| crystal | symmetry | case | method | remark | result |
|---|---|---|---|---|---|
| an isolated pair of neutral C and O atoms | - | lowest electronic state found, head-on collision, by centre-of-mass energy | scalar-relativistic CCSD(T) | not checked against measurements | closest-approach distance at 1 eV 0.827 Å; closest-approach distance at 3 eV 0.811 Å; closest-approach distance at 10 eV 0.764 Å; closest-approach distance at 30 eV 0.681 Å; closest-approach distance at 100 eV 0.543 Å; closest-approach distance at 300 eV 0.3827 Å |
| La3TiSb5 | P63/mcm | r2SCAN structure | r2SCAN + Boltzmann transport with a constant relaxation time | this method missed its lab check on Hall coefficients for a constant mean free path; without dispersion, so weakly bound layers or chains may lie too far apart; the mean Hall coefficient's sign depends on the scattering that is assumed; so anisotropic that a polycrystal's value can lie far from the mean | low-field ordinary Hall constant at 295 K for a field applied along the a direction (positive if hole-like) 9.70 ×10⁻¹⁰ m³/C; initial slope dρ_H/dB of the ordinary Hall resistivity at 295 K for B ∥ c (negative if electron-like) -1.90 ×10⁻¹⁰ m³/C; ordinary Hall effect (OHE) coefficient averaged over orientations at 295 K (weak field, negative for electrons) 5.84 ×10⁻¹⁰ m³/C |
| H-terminated Si(110) (one H per top-layer Si atom) | - | surface Si atom (bonded to 2 Si, and to 2 F of the adsorbate; 1.1 Å above the adsorbate-free surface's top heavy atom) beside reacted F2 (split into 2 × F (on Si)), θ = 0.80 nm⁻² | r2SCAN+rVV10 | other products may be lower | Si–Si bond length 2.37 Å; bond length between surface Si and adsorbate F 1.60 Å |
| solid Ni(C12H28NP2SeTe)2 (C12H28NP2SeTe has SMILES CC(C)P(=[Se])(N=P([Te-])(C(C)C)C(C)C)C(C)C) | - | crystal of discrete molecules packed in P-1, 1 f.u. in the primitive cell | rev-vdW-DF2 | this method missed its lab check on differences between like compounds | ΔZPE of sublimation -3.1 kJ mol⁻¹ |
| fcc Cu bicrystal with an asymmetric 52.2° Σ75 boundary (3 -4 0)∥(2 -11 10) and interstitial H at the boundary | - | rank 18 among 151 sites, lowest MLIP energy first, solute density 1.04 nm⁻² | PBEsol + Landauer transport | the same calculation in r2SCAN missed its lab check on pure metals' clean boundaries; may depend on the cell's size | increase in resistance-area product over the clean boundary 0.012 fΩ m²; resistance–area product (RA) 0.207 fΩ m²; electron reflection coefficient R (mean) 19.5 %; conductance per area from the Landauer formula 0.9414 ×10¹⁵ S/m² |
| isolated Mo atom on a suspended pristine 1T-PtSe2 monolayer | - | - | rev-vdW-DF2 on r2SCAN+rVV10 geometries | the same calculation in r2SCAN+rVV10 missed its lab check; may not be converged | binding energy at the most stable site, relative to the free atom (positive = bound) 4.54 eV; transition-state energy for penetration relative to the free atom -1.93 eV |
| zinc-blende SiGe | - | Cu on the Si site (Cu_{Si}), an ordered alloy, charge 0, spin 1/2, about Cs symmetry, nucleus: Ge with 4 Si at 2.40 to 2.41 Å, 3.95 Å from the atom with the most spin | DD-PBE0 on HSE06 geometries | not the lowest state that a search found; not HSE06's ground state; probably depends on the cell's size; a mean over unlike nuclei or directions; sensitive to the k-mesh | local spin population from Voronoi analysis 0.029 electrons |
| monoclinic ZrO2 | P21/c | Ti on Zr's site, charge +2, spin 1, about C1 symmetry | HSE | a lower, rearranged state exists | net unpaired spin on all oxygen atoms combined 2.11 electrons; net unpaired spin on all titanium atoms combined -0.06 electrons; net unpaired spin on all zirconium atoms combined -0.05 electrons |
| the gas-phase dissociative ionization e⁻ + AlH3(SMe2) → AlH3 + Me2S⁺ + 2 e⁻ | - | - | CCSD(T)//ωB97X-D3(BJ) | not checked against measurements | 0 K thermochemical limit for the reaction 9.53 eV |
| dissociation of an isolated SiHFBr molecule into SiHBr and F⁻ upon capture of a free electron | - | - | B2GP-PLYP-D3(BJ)//ωB97X-D3(BJ) | not checked against measurements | 0 K thermochemical limit for the reaction 1.76 eV |
| BHCl2* → BCl2* + H* on Rh(211) | - | - | rev-vdW-DF2 | not checked against measurements | reaction energy relative to isolated adsorbed species, without coadsorbate interactions -0.25 eV |
| the reaction Ru(CH2C(CH)CH2)(CO)3* → Ru(CO)3* + CH2C(CH)CH2* on Ru/Si-terminated CsCl-type RuSi(110) | - | - | r2SCAN+rVV10//rev-vdW-DF2 | the same calculation in rev-vdW-DF2 missed its lab check | activation energy (Ea) relative to the adsorbed reactant state 0.83 eV |
| clean (0001) surface of cobalt | - | reaction Ru(tmm)(CO)3 → C7H5O3Ru* + H* (by C-H scission; Ru(tmm)(CO)3 = tricarbonyl(trimethylenemethane)ruthenium) at a full inhibitor layer of aniline (bound by aniline → C6H6N* + ½ H2; 2.0 per nm²), in-plane cell area 1.47 nm² | rev-vdW-DF2//r2SCAN+rVV10 | not checked against measurements; the inhibitors move aside, over an unknown barrier | energy of the adsorbed products relative to the separated reactants -1.90 eV |
| gaseous TiCp(OH) | - | name: (cyclopentadienyl)(hydroxo)titanium | binary-encounter-Bethe (BEB) theory on Hartree-Fock orbitals with an ωB97M-V threshold | not checked against measurements; Hartree-Fock's electronic state may differ from DFT's | total ionization cross section at an incident electron energy of 8 eV 0.208 Å²; total ionization cross section at an incident electron energy of 10 eV 0.732 Å²; total ionization cross section at an incident electron energy of 12 eV 1.65 Å²; total ionization cross section at an incident electron energy of 15 eV 3.23 Å²; total ionization cross section at an incident electron energy of 20 eV 6.48 Å²; total ionization cross section at an incident electron energy of 30 eV 11.3 Å² |
| reaction of [Zn(H2O)6]²⁺ with C2O4²⁻ in water to give [Zn(C2O4)(H2O)4] and 2 H2O | - | ligand, in any protonation state: oxalate | ωB97M-V/SMD//B3LYP-D4 with no outer waters | this method missed its lab check; the method's mean absolute error on like measurements is 8.1 log units | log10 of the association constant at 25 °C 13.4; ΔrG° at 25 °C -76.5 kJ mol⁻¹ |
| CHF3 adsorbed on hydroxylated m-HfO2(-111), 2.3 terminal + 2.3 bridging OH nm⁻² | - | 0.76 intact molecules per nm² | ωB97M-V//r2SCAN+rVV10 | not checked against measurements | adsorbate binding energy Eb (more negative = stronger binding) -0.68 eV |
| titanium disilicide | Fddd, No. 70 | Ge on the Si site (Ge_{Si}), chemical-potential range limited by precipitation of the pure elements or by vacancies forming spontaneously, without other compounds as competing phases | optB86b-vdW on r2SCAN geometries | not checked against measurements | solution energy of Ge under Ti-rich conditions, relative to bulk Ge -0.57 eV; solution energy of Ge under Si-rich conditions, relative to bulk Ge 0.25 eV |
| HNMe2 adsorbed on bare Ge(100), with buckled dimers (p(2×2)) | - | coverage 0.78 per nm², intact | r2SCAN+rVV10 | this method missed its lab check | adsorbate binding energy Eb (more negative = stronger binding) -1.63 eV |
| hydroxylated α-Al2O3(0001), with 15.3 bridging OH per nm² | - | Al atom (bonded to 3 F, and to O of the surface) of intact adsorbed AlF3, coverage 0.73 per nm² | r2SCAN ΔSCF on r2SCAN+rVV10 geometries | its lab check passed, but had no case like this | Al 2p3/2 binding energy shift relative to the substrate peak 1.98 eV; initial-state Al 2p3/2 chemical shift referenced to the substrate signal 0.87 eV; core-hole screening contribution to the Al 2p3/2 BE shift relative to the substrate signal 1.11 eV |
| beta-silicon nitride | - | Mn on the Si site (Mn_{Si}), q = -2, S = 5/2, without phonon–carrier scattering, orientational average | r2SCAN + T-matrix and Boltzmann transport | this method missed its lab check on dopants that give free carriers; the defect's scattering is probably a little low; leaves out scattering by the defect's spin or reorientation; may not be converged in the phonon mesh; rough, as it's largely extrapolated to long waves; this method makes the pure crystal's conductivity far too high | kL (300 K, defect conc. 1e21 cm⁻³) 28.4 W/m·K |
| Au | Fm-3m | - | PBEsol + non-self-consistent spin-orbit coupling on rescaled r2SCAN geometries | - | bulk DOS at the Fermi level 0.300 states/(eV atom) |
| amorphous WO3 with 4.1 OH per nm² (a model of tungsten's native oxide), carrying the product of O-H* + Ru(EtCp)2 → O-Ru(EtCp)* + EtCpH | - | reaction Ru(EtCp)* + H2 → RuH(EtCp)* + H* (with that H on an atom that held the fragment), 1.46 nm² cell | r2SCAN+rVV10 | may be too low, as electrons probably enter the slab's coarsely sampled conduction band; one patch of a glass that a learned potential made | H–O separation at the saddle point for the bond that forms 1.09 Å; Ru–H separation at the saddle point for the bond that forms 1.69 Å; H-H separation in the transition state, bond broken in the reaction 1.29 Å; lower bound on the imaginary frequency of the transition state 613 cm^-1; ZPE(TS) − ZPE(separated reactants) 0.08 eV |
| the gas-phase reaction SiI3OC(CH3)(CHC(CH3)(O)) → CH3C(O)CHCCH2 + SiI3OH | - | - | RPBE//PBE0-D3(BJ) | the same calculation in ωB97M-V missed its lab check on main-group barriers | single-step activation enthalpy at 298 K 244.4 kJ mol⁻¹ |
| abstraction MoO2Cl2(g) + CH3(g) → MoO2Cl(g) + CH3Cl(g) | - | - | r2SCAN-D4//ωB97X-D3(BJ) | the same calculation in ωB97M-V missed its lab check on activation energies; the saddle lies below the separated products | doublet TS enthalpy relative to isolated reactants (T = 298 K) 43.5 kJ mol⁻¹ |